## magnesium oxide MgO, F interstitial migration, path: the lowest for long-range travel, charge -1
hybrid DFT (HSE06) results
remark: not checked against measurements
migration barrier: 0.80 eV
migration volume (positive if pressure raises the barrier): 2.2 Å³
slope of the migration barrier with tensile biaxial strain in the (001) plane (minimum over orientations): -287 meV/%
slope of the migration barrier with tensile biaxial strain in the (001) plane (maximum over orientations): 97 meV/%
slope of the migration barrier with tensile strain under uniaxial stress along [110] (minimum over orientations): -190 meV/%
slope of the migration barrier with tensile strain under uniaxial stress along [110] (maximum over orientations): 46 meV/%

## intermetallic Cu2Al3 [P-3m1, No. 164], Al_Cu-V_Cu pair
DFT (PBEsol) results
remark: the same calculation in r2SCAN missed its lab check on diffusion in compounds; a lower path may exist
migration barrier (in the basal plane): 0.83 eV
activation energy of diffusion, formation plus migration (in the basal plane, stoichiometric crystal at 300 °C): 2.26 eV
migration barrier (along c): 1.55 eV
activation energy of diffusion, formation plus migration (along c, stoichiometric crystal at 300 °C): 2.98 eV

## intermetallic NiAl [Pm-3m, No. 221], Ta diffusing by the vacancy mechanism, replacing nickel, with a nickel-site vacancy as its partner
PBEsol on r2SCAN geometries results
remark: not checked against measurements; an upper bound; activation energies built on it missed their lab check
migration barrier (in all three dimensions): 2.66 eV
top of the highest hop in which the guest moves (above the lowest guest-vacancy pair): 1.57 eV

## intermetallic Al3Sc [Pm-3m, No. 221], Mo diffusing by the vacancy mechanism, replacing aluminum, with an aluminum-site vacancy as its partner
RPBE on r2SCAN geometries results
remark: not checked against measurements; activation energies built on it missed their lab check
migration barrier (in all three dimensions): 1.90 eV
top of the highest hop in which the guest moves (above the lowest guest-vacancy pair): 1.90 eV

## titanium silicide TiSi2 [Fddd, No. 70], Ru diffusing by the vacancy mechanism, substituting for Ti, as a complex with a vacant Ti site, axes ordered a < b < c
RPBE on r2SCAN geometries results
remark: not checked against measurements; an upper bound; activation energies built on it missed their lab check
migration barrier (along [011]): 3.96 eV
upper bound on the migration barrier (in all three dimensions): 4.42 eV
top of the highest hop in which the guest moves (above the lowest guest-vacancy pair): 3.82 eV

## 3C-SiC, Ar interstitial migration, path: the lowest for long-range travel, charge 0
DFT (PBEsol) results
remark: not checked against measurements
migration barrier: 1.79 eV
migration volume (positive if pressure raises the barrier): 3.3 Å³
slope of the migration barrier with tensile biaxial strain in the (001) plane (minimum over orientations): -78 meV/%
slope of the migration barrier with tensile biaxial strain in the (001) plane (maximum over orientations): -33 meV/%
slope of the migration barrier with tensile strain under uniaxial stress along [110] (minimum over orientations): -158 meV/%
slope of the migration barrier with tensile strain under uniaxial stress along [110] (maximum over orientations): 75 meV/%

## diffusion of the Ni self-interstitial along the coincidence interface of NiAl(110) with bcc Ta(110), matched at 2:3 surface cells, rotated by 0°, Ta strained by 0.1% and 0.1%
DFT (PBEsol) results
remark: the same calculation in r2SCAN missed its lab check; an idealized interface
migration barrier (along [001]): 0.40 eV

## tantalum carbide Ta2C [P-3m1, No. 164], W interstitial migration
RPBE on r2SCAN geometries results
remark: not checked against measurements
migration barrier (within the (001) plane): 2.72 eV
upper bound on the migration barrier (in all three dimensions): 3.27 eV
solution energy at the highest saddle (against bulk W): 10.58 eV

## intermetallic Al2La [Fd-3m, No. 227], Al–La vacancy pair
DFT (PBEsol) results
remark: the same calculation in r2SCAN missed its lab check on diffusion in compounds
migration barrier: 0.86 eV
activation energy of diffusion, formation plus migration (stoichiometric crystal at 300 °C): 3.58 eV

## aluminum nitride AlN, diffusion of the Ca_Al-V_Al complex, path: the lowest for long-range travel within one plane, charge -4
hybrid DFT (HSE06) results
remark: the pair may not be bound; not checked against measurements
migration barrier: 2.67 eV
migration volume (positive if pressure raises the barrier): -1.4 Å³
slope of the migration barrier with tensile biaxial strain in the (001) plane: 75 meV/%
slope of the migration barrier with tensile strain under uniaxial stress along [100] (minimum over orientations): -63 meV/%
slope of the migration barrier with tensile strain under uniaxial stress along [100] (maximum over orientations): 138 meV/%

## the Ca adatom on Ca-terminated CrB-type CaSi(110), ideal cut, lowest-energy termination
RPBE results
remark: the same calculation in r2SCAN missed its lab check on pure metals' adatoms; this ideal face wouldn't be stable in equilibrium
migration barrier (along [001]): 0.70 eV
migration barrier (across [001]): 0.75 eV

## alpha-Al2O3 [R-3c, No. 167], Ru interstitial migration, path: the lowest for long-range travel within one plane, charge +1
DFT (PBEsol) results
remark: not checked against measurements
migration barrier: 2.71 eV